{"compound": "Ca2Mg6Y(11-20) slab", "space_group": "#191", "system": "13.6 Å slab", "method": "PET-OMat-S (machine-learned potential)", "surface energy σ [J m-2]": 0.74}
{"compound": "CuGeAsS(11-20) slab", "space_group": "#160", "system": "3.8 Å slab", "method": "HSE12s", "remark": "doubtful: it includes the strain energy of another functional's geometry", "surface energy σ [J m-2]": 0.46}
{"compound": "HfZrBi(100) slab", "space_group": "#62", "system": "11.2 Å slab", "method": "r²SCAN+SOC", "remark": "doubtful: it includes the strain energy of another functional's geometry", "surface energy σ [J m-2]": 1.72}
{"compound": "In3Se(10-10) slab", "space_group": "#166", "system": "4.5 Å slab", "method": "DFT (PBEsol)", "surface energy σ [J m-2]": 0.42}
{"compound": "NiCu4(110) slab", "space_group": "#87", "system": "7.9 Å slab", "method": "DFT (PBEsol)", "surface energy σ [J m-2]": 2.11}
{"compound": "AuCuSn2(10-10) slab", "space_group": "#164", "system": "3.7 Å slab", "method": "DFT (r2SCAN)", "surface energy σ [J m-2]": 0.60}
{"compound": "AuInBi(10-10) slab", "space_group": "#186", "system": "7.8 Å slab", "method": "DFT-LDA", "remark": "doubtful: it includes the strain energy of another functional's geometry", "surface energy σ [J m-2]": 0.59}
{"compound": "PdNiZnIn(110) slab", "space_group": "#216", "system": "10.9 Å slab", "method": "DFT-LDA", "remark": "doubtful: it includes the strain energy of another functional's geometry", "surface energy σ [J m-2]": 1.37}
{"compound": "AuGa(110) slab", "space_group": "#62", "system": "9.3 Å slab", "method": "PET-MAD-S 1.6 (machine-learned potential)", "surface energy σ [J m-2]": 0.80}
{"compound": "PtNi5(110) slab", "space_group": "#123", "system": "3.6 Å slab", "method": "DFT (r2SCAN)", "surface energy σ [J m-2]": 2.34}
{"compound": "CaCo4Sn6", "space_group": "I-42m", "system": "(001) surface, 4.6 Å film", "method": "DFT (PBEsol)", "surface energy σ [J m-2]": 1.30}
{"compound": "Sc2BiO2(101) slab", "space_group": "#139", "system": "7.0 Å slab", "method": "MS-B86bl", "remark": "doubtful: it includes the strain energy of another functional's geometry", "surface energy σ [J m-2]": 0.86}
{"compound": "NbWB(100) slab", "space_group": "#63", "system": "8.1 Å slab", "method": "SevenNet-l3i5 (machine-learned potential)", "surface energy σ [J m-2]": 3.73}
{"compound": "ZrTi2Nb6", "space_group": "C2/m", "system": "(010) surface, 9.2 Å film", "method": "DFT (PBEsol)", "surface energy σ [J m-2]": 2.06}
{"compound": "hexagonal BaBr2", "space_group": "P-62m", "system": "(10-10) surface, 14.6 Å film", "method": "vdW-DF-cx", "remark": "doubtful: it includes the strain energy of another functional's geometry", "surface energy σ [J m-2]": 0.38}
{"compound": "BeTl2SiTe4", "space_group": "I-42m", "system": "(100) surface, 12.5 Å film", "method": "DFT-LDA", "remark": "doubtful: it includes the strain energy of another functional's geometry", "surface energy σ [J m-2]": 0.32}